Simulation summary

At the r2SCAN+rVV10 level, Hf0.44Ba0.27Si0.2Al0.09O1.69 glass (remark: a learned potential made the glass) shows a density of 6.244 g/cm³, a Young's modulus of 83.292 GPa, a mean coordination of the cations of 5.860, a mean bond length of 2.258 Å and a formation energy of -3.452 eV/atom.